DFT results

Formula; Space group; Functional; Permittivity at 633 nm (ε1); Permittivity at 633 nm (ε2)
AgCo4Ti5; No. 123; DFT (r2SCAN); 7.1; 17
CrMo5; No. 65; DFT (r2SCAN); 2.2; 31